Computed values

Crystal	Space group	System	Method	Result
Ta2NbN3	P-6	+0.5% biaxial strain in the (0001) plane	SevenNet-l3i5 (machine-learned potential)	volume per atom 11.8 Å³/atom
Zn4MgS5	R3m, No. 160	+1% biaxial strain in the (0001) plane	LDA	hole effective mass (harmonic mean over directions) 0.425 m0; E(ε) − E(0) 1.653 meV/atom; average in-plane normal stress (+ tensile, − compressive) 1.509 GPa